Simulation summary

Task: estimate the r2SCAN+U result for SnVO₄ [I4₁md].
Answer: net magnetic moment μ 0.0 Bohr magnetons per atom

Task: estimate the r2SCAN meta-GGA result for a (210)-oriented Mn₂Ga₃ surface [P4/m].
Answer: surface energy per unit area 1.1 J m-2

Q: What does r2SCAN+rVV10, harmonic give for NaAlTe₂ [I4/mcm] (element: Na)?
A: The square root of the one-axis MSD of sodium atoms at 298 K calculated with the r²SCAN functional is 0.228 angstrom.

Task: estimate the HSE06 hybrid DFT result for KZrS₂F [Pnma].
Answer: calculated direct gap Eg^dir 2.07 eV